DFT results

VASP (PBEsol with hybrid band edges) gives ZnTe, doped with 10^18.85 cm⁻³ Li and 10^20.7 cm⁻³ S, grown at 1000 °C with anion share 1 (remark: in holes, at the solubility limit) a log10 of the doping limit per cm³ of 19.06.

VASP (PBEsol with hybrid band edges) gives hexagonal 4H-SiC with Al at a doping level of 10^20.2 cm⁻³ (growth conditions: 2200 °C, anion share 1) (remark: in holes, at the solubility limit) a log10 of the doping limit per cm³ of 18.02.

VASP (PBEsol with hybrid band edges) gives a WS2–MoS2 alloy (30% MoS2) with niobium and fluorine doping levels of 10^19.5 and 10^18 cm⁻³, respectively, grown at 900 °C (anion share 1, hydrogen pressure 10^−4 bar) and post-annealed at 550 °C (remark: hydrogen from H2 or its compound with the anion, whichever gives it the lower chemical potential; in holes, at the solubility limit) a log10 of the doping limit per cm³ of 16.17.

VASP (PBEsol with hybrid band edges) gives SnSe, doped with 10^19.95 cm⁻³ Na, grown at 700 °C with anion share 1 (remark: in holes, at the solubility limit) a log10 of the doping limit per cm³ of 20.44.